First-principles data

* hexagonal Be12GeSi8B3C9N3 [No. 185]: HSE06 with spin-orbit coupling Eg(HSE06) − Eg(HSE06+SOC) 0.01 eV
* triclinic Si15As16P2S15 [No. 1]: HSE06 with spin-orbit coupling Eg(HSE06) − Eg(HSE06+SOC) 0.00 eV
* rhombohedral MgSnTe2 [No. 166]: HSE06 with spin-orbit coupling Eg(HSE06) − Eg(HSE06+SOC) 0.00 eV